We ran r2SCAN meta-GGA on an O atom (bonded to 2 Ga and 1 Zn; to 2 Ga without the defect; 3.54 Å from the defect) at interstitial H (charge -1; as H on metal; nearest metals Ga at 1.6 Å, Zn at 2.1 Å, Ga at 2.3 Å, Ga at 2.9 Å and Ga at 3.1 Å) in a-GaZnO (Ga:Zn = 2:1) (remark: not checked against measurements; a learned potential made the glass; usually not the lowest form at this charge; includes a lasting rearrangement of the glass; without the cell's charged background, about 0.2 eV higher per unit of positive charge; with the core hole its sign may differ) and found that its initial-state O 1s core-level shift (CLS) from the mean O binding energy in the defect-free film is -0.64 eV and its O 1s binding energy shift without final-state effects, relative to the same atom in the absence of the defect is 0.30 eV.

We ran r2SCAN meta-GGA on an O vacancy with added 2 H near the interface of monoclinic HfO2(001) on amorphous SiO2 (2.5 Å into the monoclinic HfO2 from interface 1) (remark: one site in one model; a metastable level in HSE06; the same calculation in HSE06 missed its lab check) and found that its CTL (+2/+1) relative to the m-HfO$_2$ VBM is 3.63 eV, its CTL (+1/0) relative to the m-HfO$_2$ VBM is 2.03 eV, its CTL (0/-1) relative to the m-HfO$_2$ VBM is 4.45 eV and its CTL (-1/-2) relative to the m-HfO$_2$ VBM is 4.39 eV.

We ran ωB97M-V//r2SCAN+rVV10 on SiH$_3$(NiPr$_2$) adsorbate on a bare β-Si$_3$N$_4$(0001) slab (coverage 0.67 per nm², reacted: split into SiC6H14N (on N and Si), H (on Si) and 2 × H (on N), 1 Si-H and 2 C-H bonds opened) (remark: not checked against measurements; the surface is metastable, as it has a lower form; other products may be lower) and found that its reactive adsorption energy from the gas (negative if exothermic) is -7.79 eV.

When vacancy-assisted nickel migration in NbSi$_2$ (niobium disilicide) (P6$_2$22) (on Nb's site, paired with a vacancy of Nb) is calculated with r2SCAN meta-GGA, the net Bader charge of the Ni atom in the transition state is -0.20 e, the m_Ni at the TS is 0 Bohr magnetons, the V$_{rel}$ (saddle point) is -2.3 Å³, the d$_{min}$(Ni-Si) at the TS is 2.43 angstrom and the d$_{min}$(Ni-Nb) at the TS is 2.91 angstrom.